Calculated properties

PBE+D3(BJ) run on BaCO3 (barium carbonate) (space group Pnma), (001) facet, 8.9 Å film finished: surface energy = 0.66 J/m2
PET-OMAD-S (machine-learned potential) run on ZrTa2C3 (space group P-3m1), (10-10) surface, 8.3 Å film finished: surface energy = 4.03 J/m2
PBE run on Ru2GeSi (space group P2_1), (001) facet, 9.5 Å film (remark: doubtful: it includes the strain energy of another functional's geometry) finished: surface energy = 2.06 J/m2
PBE run on β-Ge3N4 (space group P63/m), (0001) surface, 6.2 Å film finished: surface energy = 1.84 J/m2
PBEsol run on TaNbFe4Al2 (space group R-3m), (11-20) facet, 8.4 Å film (remark: doubtful: it includes the strain energy of another functional's geometry) finished: surface energy = 3.00 J/m2
r2SCAN run on In2AlAs3 (space group I-4m2), (100) facet, 10.5 Å film finished: surface energy = 0.66 J/m2
MACE-MPA-0+D3(BJ) (machine-learned potential) run on Mg5ZnO6 (space group C2/m), (100) facet, 12.8 Å film finished: surface energy = 1.17 J/m2
EAM (force field) run on CoAg2Cu (space group C2/m), (010) facet, 8.0 Å film finished: surface energy = 1.28 J/m2
PBE run on In2S3 (space group R-3c), (10-11) surface, 8.2 Å film finished: surface energy = 0.06 J/m2
SevenNet-l3i5 (machine-learned potential) run on ZnHgTe2 (space group R3m), (11-20) surface, 9.1 Å film finished: surface energy = 0.11 J/m2
PBEsol run on WC-type CrC (space group P-6m2), (11-20) surface, 4.0 Å film (remark: doubtful) finished: surface energy = 3.94 J/m2
PBE run on Th2S3-type dititanium trioxide (space group Pnma), (100) facet, 7.9 Å film finished: surface energy = 1.43 J/m2